Simulation summary

With r²SCAN, we obtain for YRhIrGe2 [P4/nmm, no. 129] a width of hyperbolic range of 0.00 eV and a mean interband ε2 from 800 to 2500 nm of 32.
Calculations on Rb2GeO2Se [C2/m, no. 12] with r2SCAN+rVV10 yield a nearest neighbours (Ge–O) of 1.71 Å, a nearest neighbours (Ge–Se) of 2.29 Å and a nearest neighbours (Rb–O) of 2.83 Å.